Simulation summary

popovite (Cu<sub>5</sub>O<sub>2</sub>(AsO<sub>4</sub>)<sub>2</sub>), double counting: fixed, bands: r2scan, kelvin: 600 / r2SCAN+DMFT at 600 K with no U on the anions and a fixed double counting, paramagnetic / charge gap of the paramagnetic DMFT solution 0.0 eV / largest dynamically screened local magnetic moment along a single axis in the paramagnetic phase (DMFT) 0.50 Bohr magnetons / largest unscreened (instantaneous) local moment along one axis within DMFT 0.78 Bohr magnetons
intermetallic Fe<sub>9</sub>Co<sub>7</sub> (Pm-3m, cubic) / PBEsol+DMFT at 600 K with a fixed double counting, paramagnetic / charge gap of the paramagnetic DMFT solution 0.0 eV / largest unscreened (instantaneous) local moment along one axis within DMFT 2.64 Bohr magnetons / largest dynamically screened local magnetic moment along a single axis in the paramagnetic phase (DMFT) 2.34 Bohr magnetons
Fe3Co3Ga2 (Pmmm) / PBEsol+DMFT at 600 K with a fixed double counting, paramagnetic / charge gap of the paramagnetic DMFT solution 0.0 eV / largest unscreened (instantaneous) local moment along one axis within DMFT 2.69 Bohr magnetons / largest dynamically screened local magnetic moment along a single axis in the paramagnetic phase (DMFT) 2.45 Bohr magnetons
intermetallic YNi<sub>4</sub>Cu<sub>8</sub> (I4/mmm, tetragonal) / PBEsol+DMFT at 600 K with a fixed double counting, paramagnetic / charge gap of the paramagnetic DMFT solution 0.0 eV / DMFT mass enhancement 1.31 / DMFT electronic specific heat coefficient per formula unit 17.3 mJ/(mol K²) / largest unscreened (instantaneous) local moment along one axis within DMFT 0.98 Bohr magnetons / largest dynamically screened local magnetic moment along a single axis in the paramagnetic phase (DMFT) 0.10 Bohr magnetons
intermetallic FeCo<sub>4</sub> (I4/m, tetragonal) / PBEsol+DMFT at 600 K with a fixed double counting, paramagnetic / charge gap of the paramagnetic DMFT solution 0.0 eV / largest unscreened (instantaneous) local moment along one axis within DMFT 2.61 Bohr magnetons / largest dynamically screened local magnetic moment along a single axis in the paramagnetic phase (DMFT) 2.27 Bohr magnetons
MnIr4 (I4/m), double counting: fixed, bands: r2scan, kelvin: 600 / r2SCAN+DMFT at 600 K with a fixed double counting, paramagnetic / charge gap of the paramagnetic DMFT solution 0.0 eV / largest dynamically screened local magnetic moment along a single axis in the paramagnetic phase (DMFT) 1.50 Bohr magnetons / largest unscreened (instantaneous) local moment along one axis within DMFT 2.50 Bohr magnetons
BaNi2Zn9 (I41/amd) / r2SCAN+DMFT at 600 K with a fixed double counting, paramagnetic / charge gap of the paramagnetic DMFT solution 0.0 eV / DMFT mass enhancement 1.10 / DMFT electronic specific heat coefficient per formula unit 16.8 mJ/(mol K²) / largest unscreened (instantaneous) local moment along one axis within DMFT 0.85 Bohr magnetons / largest dynamically screened local magnetic moment along a single axis in the paramagnetic phase (DMFT) 0.00 Bohr magnetons
intermetallic Ti<sub>4</sub>Sn (P2<sub>1</sub>/m, monoclinic), double counting: fixed, bands: pbesol, kelvin: 600 / PBEsol+DMFT at 600 K with a fixed double counting, paramagnetic / charge gap of the paramagnetic DMFT solution 0.0 eV / DMFT mass enhancement 1.35 / DMFT electronic specific heat coefficient per formula unit 26.6 mJ/(mol K²) / largest dynamically screened local magnetic moment along a single axis in the paramagnetic phase (DMFT) 0.39 Bohr magnetons / largest unscreened (instantaneous) local moment along one axis within DMFT 1.71 Bohr magnetons
Ti<sub>6</sub>TlSb (titanium thallium antimonide) (Pm-3, cubic) / r2SCAN+DMFT at 600 K with a fixed double counting, paramagnetic / charge gap of the paramagnetic DMFT solution 0.0 eV / DMFT mass enhancement 1.32 / DMFT electronic specific heat coefficient per formula unit 37.7 mJ/(mol K²) / largest unscreened (instantaneous) local moment along one axis within DMFT 1.65 Bohr magnetons / largest dynamically screened local magnetic moment along a single axis in the paramagnetic phase (DMFT) 0.28 Bohr magnetons
Sc3CoP2 (Pnma) / PBEsol+DMFT at 600 K with a fixed double counting, paramagnetic / charge gap of the paramagnetic DMFT solution 0.0 eV / DMFT mass enhancement 1.06 / DMFT electronic specific heat coefficient per formula unit 7.3 mJ/(mol K²) / DMFT local moment μ<sub>loc</sub> (instantaneous) 1.371 Bohr magnetons / local magnetic moment at long times in dynamical mean-field theory 0.07 Bohr magnetons
Hf<sub>2</sub>NiAs (hafnium nickel arsenide) (P2<sub>1</sub>/m, monoclinic) / PBEsol+DMFT at 600 K with a fixed double counting, paramagnetic / charge gap of the paramagnetic DMFT solution 0.0 eV / DMFT mass enhancement 1.07 / DMFT electronic specific heat coefficient per formula unit 6.5 mJ/(mol K²) / largest unscreened (instantaneous) local moment along one axis within DMFT 1.05 Bohr magnetons / largest dynamically screened local magnetic moment along a single axis in the paramagnetic phase (DMFT) 0.05 Bohr magnetons
intermetallic YNiAl (P-62m, hexagonal), double counting: fixed, bands: pbesol, kelvin: 600 / PBEsol+DMFT at 600 K with a fixed double counting, paramagnetic / charge gap of the paramagnetic DMFT solution 0.0 eV / DMFT mass enhancement 1.10 / DMFT electronic specific heat coefficient per formula unit 6.5 mJ/(mol K²) / largest dynamically screened local magnetic moment along a single axis in the paramagnetic phase (DMFT) 0.00 Bohr magnetons / largest unscreened (instantaneous) local moment along one axis within DMFT 1.00 Bohr magnetons
Fe<sub>3</sub>Co<sub>3</sub>Si<sub>2</sub> (iron cobalt silicide) (R3m, rhombohedral) / PBEsol+DMFT at 600 K with a fixed double counting, paramagnetic / charge gap of the paramagnetic DMFT solution 0.0 eV / largest unscreened (instantaneous) local moment along one axis within DMFT 2.72 Bohr magnetons / largest dynamically screened local magnetic moment along a single axis in the paramagnetic phase (DMFT) 2.50 Bohr magnetons
GaTi<sub>4</sub>N<sub>3</sub> (gallium titanium nitride) (P6<sub>3</sub>/mmc, hexagonal) / PBEsol+DMFT at 600 K with a fixed double counting, paramagnetic / charge gap of the paramagnetic DMFT solution 0.0 eV / DMFT mass enhancement 1.18 / DMFT electronic specific heat coefficient per formula unit 3.6 mJ/(mol K²) / largest unscreened (instantaneous) local moment along one axis within DMFT 1.55 Bohr magnetons / largest dynamically screened local magnetic moment along a single axis in the paramagnetic phase (DMFT) 0.06 Bohr magnetons
TiNb<sub>2</sub>C<sub>3</sub> (titanium niobium carbide) (C2/m, monoclinic) / PBEsol+DMFT at 600 K with a fixed double counting, paramagnetic / charge gap of the paramagnetic DMFT solution 0.0 eV / DMFT mass enhancement 1.07 / DMFT electronic specific heat coefficient per formula unit 5.2 mJ/(mol K²) / largest unscreened (instantaneous) local moment along one axis within DMFT 1.65 Bohr magnetons / largest dynamically screened local magnetic moment along a single axis in the paramagnetic phase (DMFT) 0.03 Bohr magnetons
intermetallic MnFe<sub>4</sub>Ga (P-3m1, trigonal), double counting: fixed, bands: r2scan, kelvin: 600 / r2SCAN+DMFT at 600 K with a fixed double counting, paramagnetic / charge gap of the paramagnetic DMFT solution 0.0 eV / largest dynamically screened local magnetic moment along a single axis in the paramagnetic phase (DMFT) 2.18 Bohr magnetons / largest unscreened (instantaneous) local moment along one axis within DMFT 2.84 Bohr magnetons